With DFT (r2SCAN), we obtain for the metal with the most spin at an O vacancy holding one H (charge 0; with one electron trapped on metals) in InGaZnO4 (amorphous, low density, 5.53 g/cm³) (remark: not checked against measurements; a learned potential made the glass; this method's Ga and In couplings were 30 to 70% too small in two measured radicals; the isotropic part lacks core polarization; such forms are almost never the stable ones; most sites may ionize in a larger cell; some sites aren't minima in HSE06) a ¹¹⁵In A_iso, averaged over the 21 sites where that atom is In of 4765 MHz, an A_iso(¹¹⁵In) (min. of 21 sites where that metal is In) of 2484 MHz, a maximum isotropic ¹¹⁵In hyperfine coupling constant among 21 sites where that atom is In of 8593 MHz, an A_iso of ¹¹⁵In, 1σ scatter over 21 sites where that is In of 1565 MHz and a ⟨A_iso⟩ for ¹¹⁵In over the 8 sites bonded to 4 O of 4424 MHz.
Calculations on an In atom (neighbours O at 2.09, 2.11, 2.15 and 2.21 Å; nearest metal In at 3.15 Å; 2.01 Å from the defect) with the most spin in its sphere at an O vacancy with one H 3.0 Å away (charge 0; as H on metal; the missing O was bonded to 2 In, 1 Ga and 1 Zn; the metals nearest to the vacant site are In at 2.0 Å, In at 2.1 Å, In at 2.5 Å, Zn at 2.6 Å and Ga at 3.2 Å) in amorphous In-Ga-Zn oxide (In:Ga:Zn = 3:1:1) with HSE06 on r2SCAN geometries (remark: not checked against measurements; a learned potential made the glass; this method's Ga and In couplings were 30 to 70% too small in two measured radicals; the isotropic part lacks core polarization; this form is never the stable one in HSE06) yield an isotropic ¹¹⁵In HFCC of 2507 MHz, a ¹¹⁵In hyperfine coupling tensor principal component (smallest in magnitude) of 2433 MHz, an intermediate-magnitude principal value of the ¹¹⁵In hyperfine tensor of 2436 MHz and a ¹¹⁵In hyperfine coupling tensor principal component (largest in magnitude) of 2652 MHz.